Calculations on a sheet of Ga$_{6}$TeSe$_{3}$S$_{2}$ (Cm) (thickness 1 layer) with PET-MAD-S 1.6+D3(BJ) (machine-learned potential) yield a cleavage energy of 0.30 J m-2. Calculations on In$_{2}$NSb (R3m) with DFT-PBEsol yield a unit-cell edge length a of 3.873 Å, a c of 21.60 Å, a density of 6.487 g/cm³, an average nearest-neighbor distance of 2.338 Å and a closest atom–atom distance of 2.146 Å. Calculations on the (11-20) surface of InAuNiSn (P3m1) (6.3 Å film) with DFT-PBE yield an average nearest-neighbor distance of 2.616 Å, a separation of the film's two opposite outermost atomic planes of 4.215 Å and a closest atom–atom distance of 2.575 Å. Calculations on K2NO8I (I-4m2) with DFT-PBE (remark: doubtful: the average over energy may be far from the value at the Fermi level itself, and can even change the other way) yield a D(E) averaged from about 0.4 eV below to about 0.4 eV above E$_{F}$ of 0.635 states/eV per atom.